First-principles data

Q: What does MS1 give for a substitutional Sc impurity at the Y site (ScY) in yttrium copper silicide (YCuSi) (P6_3/mmc) (site fraction 1/8) (remark: doubtful: it includes the strain energy of another functional's geometry)?
A: The energy of substitution is 0.41 eV.

Q: What does DFT-r2SCAN give for Sn12Ge29As (Cm)?
A: The density of states within about 0.4 eV of the Fermi energy is 0.117 states/eV per atom.

Q: What does DFT-PBEsol give for a substitutional Ta impurity at the Cd site (TaCd) in cadmium selenide (CdSe) (Fm-3m) (site fraction 1/27)?
A: The density of states within about 0.4 eV of the Fermi energy is 0.209 states/eV per atom.

Experiment gives GaS (P63/mmc) a band gap of 2.5 eV.
Task: estimate the HSE06+D3(BJ) result for hexagonal GaS.
Answer: theoretical largest spacing between adjacent energy levels near the Fermi level 2.224 eV and theoretical electronic gap between occupied and empty levels 2.224 eV

Q: What does PET-OMat-S (machine-learned potential) give for zirconium telluride (Zr5Te4) (I4/m)?
A: The formation energy per atom is -0.86 eV per atom.

Q: What does DFT-PBEsol give for a substitutional Ag impurity at the Pd site (AgPd) (site 3 of 3) in Pd-In compound Pd5In6 (C2/m) (site fraction 1/15)?
A: The density of states within about 0.4 eV of the Fermi energy is 0.333 states/eV per atom.

Task: estimate the GAM result for the (10-10) Sr2Ni4GeSi surface (P-3m1) (film thickness 3.5 Å) (remark: doubtful: it includes the strain energy of another functional's geometry).
Answer: surface energy σ 1.25 J/m2

Task: estimate the MS1 result for In8PoS7Se4 (P1) (far configuration).
Answer: theoretical largest spacing between adjacent energy levels near the Fermi level 1.826 eV and theoretical electronic gap between occupied and empty levels 1.826 eV

Q: What does AM05 give for a substitutional Re impurity at the Ta site (ReTa) in barium strontium tantalum oxide (Ba3SrTa2O9) (P-3m1) (site fraction 1/4)?
A: The net spin magnetization integrated over the cell is 2 Bohr magnetons and the largest local magnetic moment (spin contribution) is 1.354 Bohr magnetons.

Task: estimate the r2SCAN+rVV10 result for SnGe3 (R3m).
Answer: density of states within about 0.4 eV of the Fermi energy 0.056 states/eV per atom

Q: What does DFT-PBEsol give for a neutral O vacancy (site 2 of 3) in NiTl2PbO6 (C2) (30-atom cell) (remark: doubtful: the cell isn't fully relaxed)?
A: The density of states within about 0.4 eV of the Fermi energy is 0.297 states/eV per atom, the near-EF spin polarization is -9.59 %, the net spin magnetization integrated over the cell is 2.048 Bohr magnetons and the largest local magnetic moment (spin contribution) is 1.372 Bohr magnetons.

Q: What does MACE-MPA-0 (machine-learned potential) give for the Ti-Ru-Zn compound Ti3RuZn2 (P4/mmm)?
A: The bulk modulus B is 134 GPa.

Task: estimate the DFT-HSE06 result for Co4SiGe (Pmn21).
Answer: theoretical Eg 0.00 eV

Task: estimate the DFT-HSE06 result for Bi substituting for Zr in Hf2ZrS3Se3 (R3) (1 in 4) (remark: doubtful: it includes the strain energy of another functional's geometry).
Answer: energy of substitution 5.23 eV

Q: What does DFT-HSE06 give for a (100) slab of Sc-Ru-Pt-Sn compound ScRuPtSn (I-4m2) (film thickness 6.4 Å)?
A: The theoretical Eg is 0.00 eV.

Task: estimate the DFT-PBEsol result for the (010) Pb4S3Se surface (P2_1/m) (film thickness 4.2 Å).
Answer: surface energy σ 0.26 J/m2

Task: estimate the SOGGA result for Nb4InC2P (P-6m2).
Answer: density of states within about 0.4 eV of the Fermi energy 0.391 states/eV per atom

Task: estimate the r2SCAN+D3(BJ) result for In3GaTeSe3 (R3m).
Answer: lattice constant a 4.030 Å and lattice parameter c 50.70 Å

Q: What does SevenNet-0 (machine-learned potential) give for Ta7NbPb (Imm2)?
A: The formation energy per atom is 0.11 eV per atom.

Q: What does DFT-HSE06 give for Zn substituting for Mg in MgPt2Ga (I4/mmm) (1 in 8)?
A: The density of states within about 0.4 eV of the Fermi energy is 0.195 states/eV per atom.

Task: estimate the DFT (LDA) result for a sheet of InPbClI2 (Cmcm) (1 layer) (remark: doubtful: it includes the strain energy of another functional's geometry).
Answer: formation energy per atom -0.83 eV per atom

Task: estimate the DFT-PBEsol result for neutral antisite Cd on the La sublattice (CdLa) in La-Pd-Cd compound LaPdCd (P31m) (27 atoms/cell).
Answer: density of states within about 0.4 eV of the Fermi energy 0.665 states/eV per atom

Q: What does TM give for the Ta-V-W compound TaV5W6 (Immm)?
A: The density of states within about 0.4 eV of the Fermi energy is 0.872 states/eV per atom.

Q: What does LC-ωPBE give for cadmium lead tantalum oxide (CdPbTa2O7) (Imma) (remark: doubtful: it includes the strain energy of another functional's geometry)?
A: The formation energy referenced to the Fd-3m phases of Pb2Ta2O7 and Cd2Ta2O7 is -33.95 meV per atom.

Q: What does DFT-r2SCAN give for ReGe11N12O6 (P1)?
A: The largest local magnetic moment (spin contribution) is 0.444 Bohr magnetons.

Q: What does DFT-PBEsol give for Au3Ag2In (Pmmn)?
A: The average volume per atom is 17.5 Å3/atom.

Q: What does r2SCAN+rVV10 give for a (11-20) slab of copper aluminum selenide (CuAlSe2) (R3m) (film thickness 11.9 Å)?
A: The ionization energy is 4.96 eV.

Q: What does HSE03 give for Sn substituting for Bi (site 3 of 3) in BiTeO4 (C2) (1 in 4) (remark: doubtful)?
A: The theoretical largest spacing between adjacent energy levels near the Fermi level is 1.040 eV.

Q: What does DFT-HSE06 give for Be6Hg2MgZn3Te12 (Cm)?
A: The density ρ is 5.677 g cm⁻³, the avg. NN distance rNN is 2.530 Å, the lattice constant a is 42.81 Å, the lattice constant b is 4.207 Å, the lattice parameter c is 7.275 Å and the angle between the a and c axes of the conventional cell is 99.78 degrees.

Q: What does vdW-DF3-opt1 give for neutral antisite Hf on the Ti sublattice (HfTi) in hafnium zirconium titanium nitride (Hf5ZrTi2N4) (P1) (36-site supercell, all Δμ = 0 relative to the elemental phases) (remark: doubtful: it includes the strain energy of another functional's geometry)?
A: The E_form is 0.07 eV.

Task: estimate the revTPSS result for a substitutional Pb impurity at the Ga site (PbGa) in Co-Ga-Sn compound CoGaSn (F-43m) (site fraction 1/8).
Answer: density of states within about 0.4 eV of the Fermi energy 0.705 states/eV per atom

Q: What does DFT-HSE06 give for a 2D slab of chromium cobalt telluride (Cr3CoTe8) (C2/m) (N = 2 layers)?
A: The theoretical Eg is 0.00 eV.